First-principles data

[DFT (r2SCAN)] GeTe [P63/mmc]: density of states within about 0.2 eV of the Fermi level = 0.178 states/eV per atom, mean Fermi velocity = 5.898 10⁵ m/s
[DFT (r2SCAN)] Ga2B3As3Sb2 [Imm2, orthorhombic], at 16 GPa: density of states within about 0.2 eV of the Fermi level = 0.140 states/eV per atom
[DFT (r2SCAN)] TiPt4Al [Cmmm, orthorhombic]: density of states within about 0.2 eV of the Fermi level = 0.408 states/eV per atom
[DFT (PBEsol)] Mg6InSn [P-6m2, hexagonal]: density of states within about 0.2 eV of the Fermi level = 0.377 states/eV per atom, shear modulus (Hill average) = 17.71 GPa, Young's modulus (Hill average) = 46.79 GPa, elastic constant C11 = 77.13 GPa, elastic constant C12 = 34.18 GPa, elastic constant C13 = 23.05 GPa
[LAK] AlSb [P63/mmc]: density of states within about 0.2 eV of the Fermi level = 0.328 states/eV per atom, mean Fermi velocity = 8.762 10⁵ m/s
[DFT (PBEsol)] BaPtSi3 [I4mm]: density of states within about 0.2 eV of the Fermi level = 0.332 states/eV per atom, Drude plasma energy (mean over directions) = 4.565 eV, Drude plasma energy (in the basal plane) = 4.911 eV, Drude plasma energy (along c) = 3.779 eV, resistivity times mean free path, ρλ (mean over directions) = 16.48 10⁻¹⁶ Ω m², resistivity times mean free path, ρλ (in the basal plane) = 14.67 10⁻¹⁶ Ω m²
[hybrid DFT (HSE06)] LaPdIn2Si [Imm2, orthorhombic]: density of states within about 0.2 eV of the Fermi level = 0.197 states/eV per atom, shear modulus (Hill average) = 43.08 GPa, Young's modulus (Hill average) = 110.2 GPa, Poisson's ratio (Hill average) = 0.279, longitudinal speed of sound in a polycrystal = 4.312 km/s, transverse speed of sound in a polycrystal = 2.387 km/s
[hybrid DFT (HSE06)] Ba2ScO3 [Immm, orthorhombic], -0.75% uniaxial strain along [001]: density of states within about 0.2 eV of the Fermi level = 0.106 states/eV per atom, energy relative to the unstrained cell = 0.417 meV/atom, uniaxial stress, positive in tension = -0.975 GPa
[PBEsol+D3] AuCu2SbS4 [I-42m, tetragonal], +2% uniaxial strain along [001]: density of states within about 0.2 eV of the Fermi level = 0.175 states/eV per atom
[LAK] Al [P-62m, hexagonal] (remark: doubtful: the k-mesh, or the interpolation on it, may be too coarse): density of states within about 0.2 eV of the Fermi level = 0.391 states/eV per atom
[hybrid DFT (HSE06)] In4BiSb3 [I4mm, tetragonal], at 1 GPa: density of states within about 0.2 eV of the Fermi level = 0.209 states/eV per atom
[HSE12s] V3Zn [Cmmm]: density of states within about 0.2 eV of the Fermi level = 0.637 states/eV per atom, mean Fermi velocity = 4.485 10⁵ m/s, shear modulus (Hill average) = 56.75 GPa, Young's modulus (Hill average) = 153.6 GPa, Poisson's ratio (Hill average) = 0.353, longitudinal speed of sound in a polycrystal = 6.053 km/s